r²SCANh predicts that monoclinic Ga12In8ScLa11O48 (No. 5) has an enthalpy of formation of -2.72 eV atom⁻¹.
hybrid DFT (HSE06) gives orthorhombic Ti3CaO7 (No. 62) a computed energy band gap of 4.84 eV.